DFT results

gaseous Ni(vtms)(CO)3⁺, doublet, cation of: tricarbonyl(vinyltrimethylsilane)nickel by ωB97X-D3(BJ) -> shortest centre–ligand Ni–C bond distance 1.972 Å, largest Ni–C separation between centre and ligand 2.311 Å, smallest carbon–nickel–carbon angle 98 deg, largest ∠C–Ni–C 117 deg, smallest C-Ni-vtms angle 112 degrees, largest C-Ni-vtms angle 114 degrees